HfNb2Si2C5 (R3m), -4.5% biaxial strain in the (0001) plane / r2SCAN / volume per atom: 12 Å3/atom
Li2CdSn (F-43m) / PBEsol (remark: without LO-TO splitting) / highest optical phonon frequency at Γ: 296 cm⁻¹
ZrTiTa12W2 (Fm-3, no. 202), +3% uniaxial strain along [110] / r2SCAN / calculated electronic band gap: 0.0 eV
HfTaSnTe6 (P3m1, no. 156), +1% uniaxial strain along [11-20] / HSE06+D3(BJ) / density of states N(E) averaged over approximately E_F ± 0.2 eV: 0.258 states/eV per atom